Calculated properties

We ran r2SCAN on a (0001) slab of 1T-niobium ditelluride (slab: large) and found that its energy of adsorption of OOH (r²SCAN meta-GGA) is 4.68 eV.